Calculated properties

PBEsol on r2SCAN geometries gives Bi on W's site in amorphous W4N (mean over sites) (remark: not checked against measurements; a learned potential made the glass; only 2 sites gave a value; sites were chosen for an easy hop of the host's atom) a binding energy to a neighbouring W vacancy (positive if they attract) of 1.43 eV.